First-principles data

According to PET-OMAD-S (machine-learned potential), SiC (P63/mmc) has an energy relative to the R3m structure of -4.59 meV/atom.